TASK run on orthorhombic Cu₂BaSe₂ finished: computed smallest vertical gap minus fundamental gap at the TASK level = 0.00 eV
Boltzmann equation in r²SCAN+rVV10 run on SnCrTlS₄ [Pm] finished: off-diagonal share of the lattice thermal conductivity at room temperature from r2SCAN Boltzmann transport = 3.95 %, mean phonon Γ/ω at room temperature (r2SCAN BTE) = 1.95 %
r2SCAN run on NiZr₆Sb₂ [P6̄2m] finished: E_f = -0.65 eV atom⁻¹
r2SCAN run on perovskite GaDyO₃ (121) finished: surface energy per unit area = 1.46 J/m^2
HSE06 run on Al₄InCuS₈ [R3m] finished: computed energy band gap = 2.02 eV
PBEsol run on beta-Nb₂N (101̄1) finished: surface energy per unit area = 2.89 J/m^2
r2SCAN run on ZnSr₂AsN [P2₁/m] finished: bulk modulus B = 56 GPa
AMSET without the carriers' screening of phonons (r²SCAN's bands fitted to HSE06's, with spin-orbit coupling) run on tetragonal GaAgS₂ finished: hole mobility at 600 K (AMSET) = 6 cm² V⁻¹ s⁻¹, AMSET power factor S²σ at optimal hole doping at 600 K = 10.3 μW/(cm K²), thermoelectric power from AMSET for 10¹⁹ holes/cm³ at 600 K = 489 μV K⁻¹, p-type zT_max at 600 K for an assumed κ_lat = 0.43, AMSET hole mobility along the second-best axis at 600 K = 5 cm² V⁻¹ s⁻¹, hole POP scattering rate at 600 K (undoped crystal) = 209.3 per ps
r2SCAN run on Pr₅GeSi₂ [I4/mcm] finished: E_f = -0.71 eV atom⁻¹
r²SCAN+rVV10 run on Mo₂Sr₅N₇ [P1̄] finished: bulk modulus B = 74 GPa
r²SCANh run on Ta₆SrO₁₆ [Cm] finished: E_f = -3.18 eV atom⁻¹
HSE06 run on Cd2Sn2AsP3 [C2] finished: E_f = -0.17 eV atom⁻¹
r2SCAN run on Ti₂Y₂O₅S₂ [I4/mmm] finished: computed direct band gap = 1.14 eV; vs observed: band gap = 1.9 eV
r2SCAN run on Ni₄CaO₈ [R3̄m] finished: rigidity modulus = 58 GPa, elastic modulus = 147 GPa
r²SCAN+rVV10 run on SnIn₂ZnSb₄ (110) [I4̄2m] finished: surface energy per unit area = 0.60 J/m^2
r²SCANh run on Bi₂Ca₃Te₆ [R3̄m] (remark: without LO-TO splitting) finished: highest Γ-point phonon frequency = 227 1/cm
Boltzmann equation in PBEsol run on half-Heusler SnPdTi, temperature: 300 finished: average lattice thermal conductivity at room temperature from the Boltzmann transport equation (PBEsol) = 15.87 W m⁻¹ K⁻¹, smallest principal value of the PBEsol BTE lattice thermal conductivity tensor at room temperature = 15.87 W m⁻¹ K⁻¹, lattice thermal conductivity anisotropy κ_max/κ_min at room temperature (PBEsol, BTE) = 1.00, mean frequency-normalised phonon broadening at room temperature from Boltzmann transport with the PBEsol functional = 0.63 %, relative contribution of phonon coherences to the lattice thermal conductivity at room temperature (BTE, PBEsol) = 0.47 %
r2SCAN run on Hf₅ScSi₄ [Amm2] finished: crystal density = 9.63 g/cm³, E_coh = 6.30 eV atom⁻¹, density of states at the Fermi energy = 0.74 per eV per atom
r2SCAN run on Pd₂KSe₃ [R3̄m] finished: E_f = -0.70 eV atom⁻¹
r2SCAN run on Tl₃AsSe₄ (010) [Pnma] finished: IP = 5.05 eV
r²SCAN+rVV10 run on SnGaAgS₄ [I4̄] finished: net magnetic moment μ = 0.00 μ_B/atom
r2SCAN run on Y₂AsTe [R3̄m] finished: crystal density = 5.85 g/cm³, energy relative to competing phases = 13 meV per atom, E_coh = 5.10 eV atom⁻¹, density of states at the Fermi energy = 0.38 per eV per atom
r²SCAN+U run on WMn₂Ca₃O₉ [P2₁/c] finished: bulk modulus B = 160 GPa
a photodiode's simulation (drift-diffusion, with HSE06's gap and carriers and r²SCAN+rVV10's spectrum) run on RhBiS [P2₁3] finished: photodiode f_3dB = 10.87 GHz, efficiency-bandwidth product = 10.87 GHz, saturation photocurrent per unit area = 1630.8 A/cm², quantum efficiency at a wavelength of 850 nm = 100 %
r²SCAN+rVV10 run on WCa₃O₆ (112̄0) [R3̄] finished: surface energy per unit area = 1.18 J/m^2
r²SCAN+rVV10 run on Pd₂SbPo [P6̄m2] finished: width of the hyperbolic energy window = 0.00 eV, C* = 3, L* colour parameter = 86, colour coordinate a* = 3, CIELAB b* = 2, smallest principal value of ħω_p = 6.03 eV
r2SCAN run on MoRbSbO₆ [Ima2] finished: rigidity modulus = 57 GPa, elastic modulus = 141 GPa
r2SCAN run on Ga₄SrO₇ [C2/c] finished: largest eigenvalue of κ_lat (r2SCAN, phonon BTE, T = 300 K) = 6.41 W m⁻¹ K⁻¹
r2SCAN run on LaIrIn2 [Cmcm] finished: crystal density = 9.97 g/cm³, energy relative to competing phases = -10 meV per atom, E_coh = 4.66 eV atom⁻¹, density of states at the Fermi energy = 0.45 per eV per atom
r²SCAN+rVV10 run on NbI₃Cl [C2/m] finished: E_f = -0.80 eV atom⁻¹
r²SCAN+rVV10 run on BaZnBO₃F (0001) [P6̄] finished: IP = 4.65 eV
r2SCAN run on Pt₃NiSi₄ (210) [P2₁/m], NSP calculation finished: work function φ = 5.21 eV